Calculated properties

Formula; Space group; System; expt.; Functional; Remark; Result
trigonal Ti₃C₂Se; P3̄m1; -; -; PBEsol; -; "modulus of elasticity in shear 132 GPa; Young modulus 324 GPa"
cubic Cu₇Mn; Fm3̄m; double counting: fixed, bands: r2scan, kelvin: 600; -; r2SCAN+DMFT at 600 K with a fixed double counting, paramagnetic, with an assumed rate for phonons; -; DFT+DMFT thermopower S(600 K) 45 μV K⁻¹
rhombohedral Ni₂CoFe₄ (101̄7) surface; R3̄m; -; -; r²SCAN; -; workfunction 4.8 eV
monoclinic SnFeCuLiS₄ (110) surface; Pc; -; -; r²SCAN; may be polar; surface formation energy 0.4 J/m^2
trigonal SrAs₂O₆; P3̄1m; -; -; HSE06 with spin-orbit coupling where it matters, over all directions; -; effective mass of electrons 0.46 m_e
cubic Sn₂Ca₆NF; Fm3̄m; -; -; r²SCAN; -; "lattice thermal conductivity κ_a at 300 K from r2SCAN BTE calculations 3.48 W/m·K; r2SCAN lattice thermal conductivity κ_L in the b direction at 300 K from the phonon Boltzmann equation 3.48 W/m·K; c-axis lattice thermal conductivity at 300 K from the Boltzmann transport equation with r2SCAN 3.48 W/m·K; mean free path above which phonons carry half of the heat at 300 K (Boltzmann transport, r²SCAN) 18.7 nm; direction-averaged phonon thermal conductivity of the isotopically pure crystal at 300 K from the Boltzmann transport equation with r2SCAN 3.54 W/m·K; proportion of heat-carrying phonon scattering due to four-phonon interactions in an r2SCAN BTE calculation at 300 K 15.6 %"
monoclinic Zn₃Hg₃Rb₄Ge₂Se₁₂; C2/c; -; -; HSE06; -; calculated energy band gap 1.8 eV
rhombohedral Li₃GeSb₃Te₇; R3m; -; -; r²SCAN; -; "ρ 5.63 g/cc; ΔE vs. competing phases 36 meV per atom; atomization energy per atom 2.72 eV per atom"
monoclinic lithium metatantalate; P2₁/c; -; LiTaO3 (trigonal, R3c): density = 7.451 g/cm³ (293 K); r²SCAN; -; "ρ 7.01 g/cc; atomization energy per atom 6.50 eV per atom"
tetragonal PtKSi₂P (105) surface; I4mm; -; -; PBEsol; -; surface formation energy 0.7 J/m^2
InAlTe2; R3m; -; -; r²SCAN; -; V/N 35 Å³ per atom
monoclinic HgBi₂S₄; C2/m; -; -; r2SCAN+D4; -; total magnetic moment per atom 0.0 μ_B/atom
rhombohedral Al₂Zn₂Y₃Ge₄As; R3m; -; -; r2SCAN, with independent particles; -; "optical constant k of the film at 365 nm 2.53; 365 nm refractive index (RI) of the film 3.00"
hexagonal indium(II) sulfide; P6₃mc; -; -; r2SCAN+rVV10 with independent particles and HSE06's gap, at long wavelengths; -; "static birefringence Δn (IPA) 0.156; independent-particle refractive index in the long-wavelength limit 2.57"
Sc2MgB6; Pmma; -; -; phonons alone in r2SCAN, at 300 K; -; "electron mean free path λ at 300 K (r2SCAN, with any SOC correction) 9.9 nm; intrinsic (phonon-limited) resistivity ρ at 300 K 17.58 μΩ cm"
monoclinic ordered Mg₀.₂₅Zn₀.₇₅Sb; P2₁; -; -; HSE06; -; calculated energy band gap 0.7 eV
Zr10Al9C16; P63mc; -; -; r2SCAN, with independent particles; -; "optical constant k of the film at 248 nm 1.58; 248 nm refractive index (RI) of the film 2.77"
monoclinic dithionitronium hexafluoroarsenate; C2/m; -; -; BSE on r2SCAN; -; "X-ray linear dichroism (XLD) at the nitrogen K edge 14.06 Mb; BSE depth of the lowest-energy N K-edge XAS peak below the CBM 5.2 eV"
monoclinic Li₅Si₂B₁₂; C2; -; -; time-dependent r2SCAN; -; TDDFT principal electron energy-loss peak position 19.2 eV
rhombohedral InNaCl₂; R3̄m; -; -; r2SCAN+rVV10; -; total magnetic moment per atom 0.0 μ_B/atom
monoclinic AlLu₃SrSiO₉; P2₁/c; -; -; r²SCAN; -; ΔE_f -3.5 eV per atom
orthorhombic IrLa₃; Pnma; -; -; r²SCAN; -; "energy width of the hyperbolic regime 0.00 eV; chroma C* 9; L* value 79; CIELAB a* 4; b* 8; minimum principal-axis plasma energy ħω_p,min 2.01 eV"
cubic InTa₆Sb (201) surface; Pm3̄; -; -; PBEsol; -; surface formation energy 2.2 J/m^2
Sr3NdGe4O12; P4/mmm; -; -; r2SCAN+rVV10; -; "modulus of elasticity in shear 117 GPa; Young modulus 289 GPa"